We ran rVV10 on a freestanding sheet of Pd5SnSe2 (I4/mmm) (2-layer) and found that its cleaving energy is 0.63 J/m^2.
When a freestanding sheet of Sn2PtS6 (C2/m) (1 monolayer) is calculated with rev-vdW-DF2, the cleaving energy is 0.37 J/m^2.
We ran r2SCAN+D3(BJ) on a freestanding sheet of MoReS3Te (Pmn21) (2-layer) and found that its cleaving energy is 0.51 J/m^2.
When a sheet of LiZnCl3 (Cmc21) (2 layers) is calculated with CHGNet 0.3.0+D3(BJ) (machine-learned potential), the cleaving energy is 0.16 J/m^2.
We ran r2SCAN+D3(BJ) on a sheet of ErHCl (R-3m) (1 layer) and found that its cleaving energy is 0.24 J/m^2.
We ran r2SCAN+D3(BJ) on a freestanding sheet of Bi5SbS2Te7 (Cm) (1 monolayer) and found that its cleaving energy is 0.30 J/m^2.
When a freestanding sheet of Ti2Te2P (R-3m) (3-layer) is calculated with r2SCAN+D3(BJ), the cleaving energy is 0.45 J/m^2.
When a sheet of RuTlOCl4 (C2/m) (2 layers) is calculated with r2SCAN+rVV10 (remark: doubtful), the cleaving energy is 0.36 J/m^2.
We ran rVV10 on a freestanding sheet of scandium oxide bromide (Pmmn) (1 monolayer) and found that its cleaving energy is 0.27 J/m^2.
When a freestanding sheet of titanous chloride (C2/c) (1 monolayer) is calculated with rVV10, the cleaving energy is 0.28 J/m^2.
When a sheet of Na2ZrCl6 (R-3) (3 layers) is calculated with r2SCAN+D3(BJ), the cleaving energy is 0.19 J/m^2.
When a freestanding sheet of LaH2Cl (R-3m) (2-layer) is calculated with r2SCAN+D3(BJ), the cleaving energy is 0.23 J/m^2.
We ran r2SCAN+D3(BJ) on a sheet of HgPF6Br (P1) (1 layer) and found that its cleaving energy is 0.35 J/m^2.
We ran BEEF-vdW on a freestanding sheet of Zr3NbTe8 (R-3m) (2-layer) and found that its cleaving energy is 0.20 J/m^2.
When a sheet of UO2Br (Cmcm) (2 layers) is calculated with r2SCAN+D3(BJ), the cleaving energy is 0.23 J/m^2.
We ran r2SCAN+D3(BJ) on a sheet of Hf2Zr2S5Te3 (Pm) (3 layers) and found that its cleaving energy is 0.33 J/m^2.